gas-phase dissociative ionization e⁻ + MoF5(NHtBu) → MoF4(NHtBu)⁺ + F + 2 e⁻ by PBE0-D3(BJ)//ωB97X-D3(BJ) (remark: not checked against measurements) → thermochemical threshold energy at 0 K 11.76 eV
cluster of 2 Ir atoms on the bare InP(110) surface, lowest-energy structure found, surface reactions included by r²SCAN+rVV10 (remark: this method missed its lab check; an atom lies within the surface; it reacts with the surface, and a lower structure may well be missing) → binding energy per atom against isolated adatoms (positive if bound) 1.56 eV, energy per atom relative to the bulk metal 0.83 eV, binding energy per atom against free atoms (positive if bound) 6.75 eV
amorphous Ga2O3, O atom (bonded to 3 Ga; 3.23 Å from the defect) at interstitial H (charge +1; as a hydroxyl; nearest metals Ga at 2.2 Å, Ga at 2.3 Å, Ga at 2.6 Å, Ga at 2.9 Å and Ga at 2.9 Å) by HSE06 on r²SCAN geometries (remark: such values missed their lab check; a learned potential made the glass; includes a lasting rearrangement of the glass) → quadrupole coupling C_Q of ¹⁷O 6.39 MHz
isolated neutral F–La diatomic system, lowest state found, E(AB) − E(A) − E(B) by scalar-relativistic ωB97M-V (remark: not checked against measurements) → interaction energy (0.6 Å apart) 548.2 eV, interaction energy (0.7 Å apart) 334.8 eV, interaction energy (0.8 Å apart) 199.4 eV, interaction energy (0.9 Å apart) 116.1 eV, interaction energy (1 Å apart) 66.72 eV, interaction energy (1.1 Å apart) 37.70 eV
reaction Ru(C6H6)(chd)* → Ru(chd)* + C6H6* on Ru(0001) precovered with 1.3 chd per nm², 1.59 nm² cell, chd: 1,3-cyclohexadiene by RPBE//rev-vdW-DF2 (remark: the search may have missed a lower arrangement of the layer; the path may rise further; only an estimate, as no saddle converged; the reactant is unbound in this method, so this means little) → activation barrier from the adsorbed reactant 1.28 eV
reaction Co(EtCp)2(g) + 2 SiH3N(CH3)2(g) → CoSi2(s) + 2 cyclo[C(CHCH3)CHCHCHCH](g) + 2 HN(CH3)2(g) + 3 H2(g) by RPBE//rev-vdW-DF2 (remark: this method missed its lab check, putting depositions too far uphill) → electronic reaction energy 0.37 eV, reaction free energy with each gas at 1 bar (200 °C) -2.32 eV, reaction free energy with each gas at 1 bar (300 °C) -2.84 eV, reaction free energy with each gas at 1 bar (400 °C) -3.35 eV
gas-phase reaction AsH2(tBu) + H2O → AsH(tBu)(OH) + H2 by r²SCAN-D4//PBE0-D3(BJ) (remark: not checked against measurements) → reaction enthalpy at 298 K 21.3 kJ/mol
Sn on O's site in free-standing monolayer SnO by DFT-HSE06 (remark: the same atoms are lower as another defect; such sites, shapes and spins missed their lab check) → net spin moment (charge +2) 2 μB, net spin moment (charge +1) 1 μB, net spin moment (charge 0) 0.0 μB, net spin moment (charge -1) 1 μB, net spin moment (charge -2) 0.0 μB
SiO2 (P3121, no. 152), α-quartz structure, uniaxial tension along [10-10], all other stress components relaxed by DFT-r2SCAN → volume change (at 42.5% tensile strain) 7.6 %, volume change (at 43.8% tensile strain) 8.2 %
a-In–Ga–Zn–O with cation ratio In:Ga:Zn = 1:3:2, Ga atom (bonded to 4 O at 1.80 to 1.88 Å), pristine, quenched model 1 by r²SCAN with semicore states (remark: such values missed their lab check; a learned potential made the glass) → quadrupole coupling C_Q of ⁷¹Ga 25.3 MHz
zinc-blende GeSi (F-43m), interstitial P by DFT-HSE06 (remark: a lower state may be missing; this method missed its lab check) → transition level above valence band (+1/0) 0.41 eV, transition level below conduction band (+1/0) 0.68 eV, transition level above valence band (0/-1) 0.68 eV, transition level below conduction band (0/-1) 0.42 eV
gas-phase reaction e + NH → H⁺ + N + 2e by B2GP-PLYP-D3(BJ)//ωB97X-D3(BJ) (remark: not checked against measurements) → thermochemical threshold energy at 0 K 16.92 eV
conversion of CH3C(O)OOH and SiH(OH)2(SiH3) to CH3COOH and SiH(OH)2(OSiH3) in an aqueous medium, undissociated solutes at 1 mol L⁻¹ in pure water, no explicit solvent molecules by ωB97M-V/SMD//B3LYP-D4 (remark: checked against only a few measurements) → Gibbs energy of reaction at 25 °C -552.6 kJ/mol, electronic energy of reaction -562.1 kJ/mol
breakdown of Ti(HBr)(NH) already adsorbed on N/Ti-terminated TiN(100) into Ti(NH)* and HBr* by rev-vdW-DF2 (remark: this method missed its lab check; freeing the products takes more than this barrier; a reactant or product has no intact minimum) → activation barrier from the adsorbed reactant 0.40 eV
a-In–Ga–Zn–O with cation ratio In:Ga:Zn = 2:1:1, In atom (bonded to 6 O; to 5 O without the defect; 3.84 Å from the defect) at interstitial H (charge -1; as H on metal; nearest metals Ga at 1.5 Å, In at 2.3 Å, In at 2.9 Å, In at 3.1 Å and In at 3.3 Å) by HSE06 on r²SCAN geometries (remark: such values missed their lab check, which had only other elements; a learned potential made the glass; usually not the lowest form at this charge; includes a lasting rearrangement of the glass) → quadrupole coupling C_Q of ¹¹⁵In -173 MHz
Mo (Im-3m, no. 229) by DFT-r2SCAN (remark: not checked against measurements) → bulk ballistic conductance per area at 300 K (along [111]) 1.20 ×10¹⁵ S/m²
a-HfO2 (6.7 OH/nm²), reaction O-H* + MoO2Cl2 → O-MoO2Cl* + HCl at a full inhibitor layer of butylphosphonic acid (bound by BuPO3H2 + OH* → PC4H10O3* + H2O; 3.3 per nm²), slab cell with a surface area of 1.19 nm² by r²SCAN+rVV10 (remark: not checked against measurements; one patch of a glass that a learned potential made) → transition-state energy (relative to the separated reactants) 0.12 eV, activation barrier (from the adsorbed state) 0.89 eV, shift of the transition-state energy by the inhibitor (inhibited less uninhibited surface, each at its best site) 1.24 eV, reaction energy (from the separated reactants to the adsorbed products) -0.02 eV, reaction energy (from the separated reactants to the separated products) 0.08 eV
Cu (Fm-3m, no. 225), interstitial B paired with Si substituting for Cu, supercell of 108 sites, pair distance 4.05 Å, 1 shared host neighbour, B with 6 neighbouring Cu by DFT-r2SCAN → change in the relaxation volume on pairing -0.3 Å³, largest displacement of a host atom 0.17 Å, Bader charge of Si 0.11 e, shortest Si-Cu distance 2.45 Å, displacement of Si off the lattice site 0.05 Å, Bader charge of B -0.26 e
corundum (Al2O3), Co replacing Al, q = -1, 3 unpaired spins by DFT-HSE06 → distance from Co to O (the 3 nearest O) 1.96 Å, stretching force constant between Co and O (the 3 nearest O) 8.1 eV/Å², distance from Co to O (the 4th to 6th nearest O) 2.13 Å, stretching force constant between Co and O (the 4th to 6th nearest O) 2.3 eV/Å²
V_O containing one H in amorphous In_1Ga_1Zn_4O_x, avg. of 3 sites, NN = 1 Ga + 2 Zn, εF at CBM, vs. 1/2 O2 and 1/2 H2 by DFT-HSE06 (remark: a learned potential made the glass; not checked against measurements) → formation energy (charge +1) 3.51 eV
baddeleyite (ZrO2), Re replacing Zr, overall spin moment 1 μB when the defect charge is -2, 0 μB when it is -3 by DFT-r2SCAN (remark: one charge is never the lowest (negative U); the spin is unsure; a lower electronic state was found; the host also self-traps holes; such energies were too low in their lab check) → vertical emission energy if radiative (hole capture at charge -3) 3.09 eV
4H-SiC (P63mc, no. 186), B replacing Si, 4H polytype, Si(h) site, q = -1, no phonon-carrier scattering, defect concentration 1×10²⁰ cm⁻³ by HSE06 (partly with r²SCAN force constants) + T-matrix and Boltzmann transport (remark: the same calculation in r2SCAN missed its lab check on dopants that give free carriers) → mean phonon-defect scattering rate from the mass change alone (2 THz) 0.026 ns⁻¹, mean phonon-defect scattering rate from the mass change alone (3 THz) 0.13 ns⁻¹, mean phonon-defect scattering rate from the mass change alone (4 THz) 0.41 ns⁻¹, mean phonon-defect scattering rate from the mass change alone (6 THz) 2.2 ns⁻¹, mean phonon-defect scattering rate from the mass change alone (8 THz) 8.2 ns⁻¹, mean phonon-defect scattering rate from the mass change alone (12 THz) 58 ns⁻¹
penetration of atomic carbon into the silicon-terminated (112) surface of tetragonal-phase WSi2, carbon coverage 1.2 nm⁻², from the most favorable site on the surface to the most favorable one at most 2.15 Å beneath it by r²SCAN+rVV10 on rescaled rev-vdW-DF2 geometries (remark: not checked against measurements; a lower route may have been missed) → overall barrier (without zero-point energy) 1.32 eV
InGaZnO4 (P2/m, no. 10), complex of Mg replacing Zn and F in an interstitial position, cation-ordered supercell, global-minimum configuration found per charge state by DFT-HSE06 (remark: not checked against measurements) → lowest principal value of the elastic dipole (positive if it expands the crystal) (charge -1, Fermi level at the valence band top) 1.3 eV, middle principal value of the elastic dipole (positive if it expands the crystal) (charge -1, Fermi level at the valence band top) 10.0 eV, highest principal value of the elastic dipole (positive if it expands the crystal) (charge -1, Fermi level at the valence band top) 13.0 eV